We ran r2SCAN+rVV10 on the (210) facet of ordered CdSiAs1.5P0.5 (#5) and found that its surface formation energy is 0.84 J m-2.

When the (100) facet of Mo2AlGe3 (#1) is calculated with r2SCAN meta-GGA, the surface formation energy is 1.85 J m-2.

We ran r2SCAN meta-GGA on the (170) surface of TbMgNi (Cmcm) (no spin) and found that its surface formation energy is 1.10 J m-2.

When the (114) facet of Sr3Bi4 (#63) is calculated with r2SCAN meta-GGA, the surface formation energy is 0.43 J m-2.

When the (121) facet of AgAlSiSe4 (#82) is calculated with r2SCAN+rVV10, the surface formation energy is 0.59 J m-2.

We ran r2SCAN meta-GGA on the (120) facet of lead zirconate (#55) and found that its surface formation energy is 0.84 J m-2.

When the (10-11) facet of Cs4SrH6 (#167) is calculated with r2SCAN meta-GGA, the surface formation energy is 0.22 J m-2.

We ran r2SCAN meta-GGA on the (100) surface of Bi16TiO19(SO3)7 (P1) (remark: may be polar) and found that its surface formation energy is 0.48 J m-2.